Calculated properties

Ge$_3$N$_8$Si$_3$ (R$\bar{3}$m, rhombohedral) by HISS+SOC -> elastic constant C13 105.0 GPa, elastic constant C33 756.9 GPa, elastic constant C44 213.8 GPa, Poisson's ratio (Hill average) 0.197, Vickers hardness (empirical estimate) 36.56 GPa, longitudinal speed of sound in a polycrystal 10.72 km/s
CGa$_2$Mn$_2$Y (P4/mmm, tetragonal) by HSE06 -> elastic constant C13 55.79 GPa, elastic constant C33 161.9 GPa, elastic constant C44 69.66 GPa, largest spin moment on one atom 3.279 μB, Poisson's ratio (Hill average) 0.210, longitudinal speed of sound in a polycrystal 5.564 km/s
GaPSiS (P3m1) by rev-vdW-DF2 -> elastic constant C13 13.55 GPa, elastic constant C33 30.96 GPa, elastic constant C44 10.47 GPa, Poisson's ratio (Hill average) 0.232
TaRhPt2 (P4/mmm) by PBEsol -> elastic constant C13 222.1 GPa, elastic constant C33 436.1 GPa, elastic constant C44 173.4 GPa, Drude plasma energy (mean over directions) 2.805 eV, Drude plasma energy (in the basal plane) 2.622 eV, Drude plasma energy (along c) 3.139 eV
MnPtZr (P4/nmm, tetragonal) by PBEsol (remark: not the ground state) -> elastic constant C13 105.5 GPa, elastic constant C33 180.6 GPa, elastic constant C44 73.19 GPa, largest spin moment on one atom 3.537 μB, Poisson's ratio (Hill average) 0.312, longitudinal speed of sound in a polycrystal 4.203 km/s
Ag$_2$SiTe$_4$Zn (I$\bar{4}$, tetragonal) by PBEsol -> elastic constant C13 43.47 GPa, elastic constant C33 62.39 GPa, elastic constant C44 24.47 GPa, Poisson's ratio (Hill average) 0.341, longitudinal speed of sound in a polycrystal 3.569 km/s, transverse speed of sound in a polycrystal 1.753 km/s
Al$_3$Ga$_4$InN$_8$ (R3m, rhombohedral) by PBEsol -> elastic constant C13 86.77 GPa, elastic constant C33 392.2 GPa, elastic constant C44 81.11 GPa, Poisson's ratio (Hill average) 0.274, Vickers hardness (empirical estimate) 14.74 GPa, longitudinal speed of sound in a polycrystal 7.699 km/s
AgB$_2$LiTe$_4$ (I$\bar{4}$, tetragonal) by PBEsol -> elastic constant C13 47.12 GPa, elastic constant C33 64.17 GPa, elastic constant C44 29.65 GPa, Poisson's ratio (Hill average) 0.324, longitudinal speed of sound in a polycrystal 3.808 km/s, transverse speed of sound in a polycrystal 1.945 km/s
Na2Mg2AsSb (P4mm) by N12 -> elastic constant C13 17.21 GPa, elastic constant C33 56.62 GPa, elastic constant C44 16.18 GPa, Poisson's ratio (Hill average) 0.241, longitudinal speed of sound in a polycrystal 4.237 km/s, transverse speed of sound in a polycrystal 2.475 km/s
CaHgO$_2$ (P6$_3$/mmc, hexagonal) by PBEsol -> elastic constant C13 56.52 GPa, elastic constant C33 257.1 GPa, elastic constant C44 4.36 GPa, Poisson's ratio (Hill average) 0.388
TiCu2 (P6/mmm) by PBEsol -> elastic constant C13 81.88 GPa, elastic constant C33 258.7 GPa, elastic constant C44 43.11 GPa, Poisson's ratio (Hill average) 0.315, longitudinal speed of sound in a polycrystal 5.611 km/s, transverse speed of sound in a polycrystal 2.918 km/s
NbNi$_2$Ta (P4/mmm, tetragonal) by PBEsol -> elastic constant C13 177.7 GPa, elastic constant C33 307.5 GPa, elastic constant C44 113.4 GPa, Poisson's ratio (Hill average) 0.386, longitudinal speed of sound in a polycrystal 4.958 km/s, transverse speed of sound in a polycrystal 2.136 km/s
TaTiMoRh (P4mm) by PBEsol -> elastic constant C13 144.5 GPa, elastic constant C33 375.2 GPa, elastic constant C44 59.35 GPa, Drude plasma energy (mean over directions) 3.508 eV, Drude plasma energy (in the basal plane) 3.878 eV, resistivity times mean free path, ρλ (mean over directions) 18.20 10⁻¹⁶ Ω m²
YTlSSe (P-6m2) by HSE06 -> elastic constant C13 26.09 GPa, elastic constant C33 79.53 GPa, elastic constant C44 21.06 GPa, Poisson's ratio (Hill average) 0.269, longitudinal speed of sound in a polycrystal 3.545 km/s, transverse speed of sound in a polycrystal 1.994 km/s
CePdSb (P6$_3$/mmc, hexagonal) by PBEsol -> elastic constant C13 58.17 GPa, elastic constant C33 81.17 GPa, elastic constant C44 38.37 GPa, largest spin moment on one atom 0.867 μB, Poisson's ratio (Hill average) 0.330, longitudinal speed of sound in a polycrystal 3.837 km/s; vs expt.: CePdSb (phase not stated): ordered moment 0.9 μB (for Ce, low temperature)
CdMgS$_4$Zn$_2$ (R3m, rhombohedral) by PBEsol -> elastic constant C13 45.69 GPa, elastic constant C33 118.5 GPa, elastic constant C44 19.68 GPa, Poisson's ratio (Hill average) 0.343, longitudinal speed of sound in a polycrystal 5.055 km/s, transverse speed of sound in a polycrystal 2.471 km/s
AgGaGeSe4 (I-4) by WC -> elastic constant C13 32.18 GPa, elastic constant C33 56.21 GPa, elastic constant C44 27.80 GPa, Poisson's ratio (Hill average) 0.282, longitudinal speed of sound in a polycrystal 3.413 km/s, transverse speed of sound in a polycrystal 1.881 km/s
AsBeK (P$\bar{6}$m2, hexagonal) by PBEsol -> elastic constant C13 6.94 GPa, elastic constant C33 66.98 GPa, elastic constant C44 18.29 GPa, Poisson's ratio (Hill average) 0.199, longitudinal speed of sound in a polycrystal 5.239 km/s, transverse speed of sound in a polycrystal 3.212 km/s
Ba$_2$CoLi$_2$O$_2$Se$_2$ (I4/mmm, tetragonal) by PBEsol -> elastic constant C13 42.43 GPa, elastic constant C33 89.96 GPa, elastic constant C44 42.20 GPa, largest spin moment on one atom 1.895 μB, Poisson's ratio (Hill average) 0.249, longitudinal speed of sound in a polycrystal 4.561 km/s
YScRuAg (P4mm) by PBEsol -> elastic constant C13 76.11 GPa, elastic constant C33 131.6 GPa, elastic constant C44 41.80 GPa, Drude plasma energy (mean over directions) 4.735 eV, Drude plasma energy (in the basal plane) 4.138 eV, Drude plasma energy (along c) 5.745 eV
Ag$_2$MgS$_4$Sn (I$\bar{4}$2m, tetragonal) by PBEsol -> elastic constant C13 54.34 GPa, elastic constant C33 74.73 GPa, elastic constant C44 21.49 GPa, Poisson's ratio (Hill average) 0.386, longitudinal speed of sound in a polycrystal 4.307 km/s, transverse speed of sound in a polycrystal 1.857 km/s
CrHf$_2$In (P4/mmm, tetragonal) by PBEsol -> elastic constant C13 111.0 GPa, elastic constant C33 142.9 GPa, elastic constant C44 66.14 GPa, Poisson's ratio (Hill average) 0.320, longitudinal speed of sound in a polycrystal 4.129 km/s, transverse speed of sound in a polycrystal 2.125 km/s
Ir$_2$MnSc$_2$Sn (P$\bar{3}$m1, trigonal) by PBEsol -> elastic constant C13 82.95 GPa, elastic constant C33 242.8 GPa, elastic constant C44 36.80 GPa, largest spin moment on one atom 3.590 μB, Poisson's ratio (Hill average) 0.356, longitudinal speed of sound in a polycrystal 4.274 km/s
AuCu$_2$In (P4/mmm, tetragonal) by optPBE-vdW -> elastic constant C13 97.71 GPa, elastic constant C33 112.7 GPa, elastic constant C44 46.30 GPa, Poisson's ratio (Hill average) 0.383, longitudinal speed of sound in a polycrystal 3.529 km/s, transverse speed of sound in a polycrystal 1.536 km/s
NiP$_2$Y (I$\bar{4}$m2, tetragonal) by PBEsol -> elastic constant C13 85.09 GPa, elastic constant C33 228.9 GPa, elastic constant C44 104.0 GPa, Drude plasma energy (mean over directions) 4.471 eV, Drude plasma energy (in the basal plane) 4.489 eV, Drude plasma energy (along c) 4.435 eV
Cd6ZnTe7 (R3m) by PBEsol -> elastic constant C13 28.63 GPa, elastic constant C33 71.61 GPa, elastic constant C44 13.02 GPa, Poisson's ratio (Hill average) 0.342, longitudinal speed of sound in a polycrystal 3.264 km/s, transverse speed of sound in a polycrystal 1.601 km/s
CdK$_2$S$_4$Sn (I$\bar{4}$2m, tetragonal) by PBEsol -> elastic constant C13 8.64 GPa, elastic constant C33 86.95 GPa, elastic constant C44 9.26 GPa, Poisson's ratio (Hill average) 0.266, longitudinal speed of sound in a polycrystal 3.486 km/s, transverse speed of sound in a polycrystal 1.968 km/s
B$_2$HfO$_6$Pb (R$\bar{3}$, rhombohedral) by PBEsol -> elastic constant C13 82.77 GPa, elastic constant C33 108.5 GPa, elastic constant C44 35.79 GPa, Poisson's ratio (Hill average) 0.317, longitudinal speed of sound in a polycrystal 5.086 km/s, transverse speed of sound in a polycrystal 2.631 km/s
AlGaPSb (R3m, rhombohedral) by LDA -> elastic constant C13 34.53 GPa, elastic constant C33 142.0 GPa, elastic constant C44 34.93 GPa, Poisson's ratio (Hill average) 0.256, Vickers hardness (empirical estimate) 6.117 GPa, longitudinal speed of sound in a polycrystal 5.323 km/s
P$_2$TaV (P$\bar{3}$m1, trigonal) by PBEsol -> elastic constant C13 170.0 GPa, elastic constant C33 392.7 GPa, elastic constant C44 233.2 GPa, Drude plasma energy (mean over directions) 3.252 eV, Drude plasma energy (in the basal plane) 3.295 eV, resistivity times mean free path, ρλ (mean over directions) 16.09 10⁻¹⁶ Ω m²
S$_5$SeSn$_3$ (P31m, trigonal) by HSE06+D3(BJ) -> elastic constant C13 16.00 GPa, elastic constant C33 39.15 GPa, elastic constant C44 13.49 GPa, Poisson's ratio (Hill average) 0.238
Mo$_2$S$_7$SeW$_2$ (P3m1, trigonal) by GFN1-xTB (tight binding) (remark: doubtful: it relaxed to a cell whose proportions differ from the given one's by over 8%) -> elastic constant C13 13.02 GPa, elastic constant C33 83.35 GPa, elastic constant C44 9.61 GPa, Poisson's ratio (Hill average) 0.274